CdCN2 (R-3m) (+0.75% uniaxial strain along [11-20]) was studied in DFT-r2SCAN, where its calculated Eg (direct) equals 2.763 eV.